Calculated properties

Task: estimate the r²SCAN+rVV10 shifted to the HSE06 gap result for La3CBr5 [C2/c].
Answer: refractive index extrapolated to infinite wavelength 2.20, ε_∞ 4.85, n(589 nm) 2.33, zero-frequency electronic birefringence Δn(0) 0.066, birefringence at 589 nm 0.085 and V-number 11